Simulation summary

| Crystal | Symmetry | Method | Electrons per atom (filled shells, I 5p) | Band centre from the valence band top (filled shells, I 5p) [eV] |
|---|---|---|---|---|
| HIRb2S | P21/m | r2SCAN+rVV10 | 5.7 | -0.95 |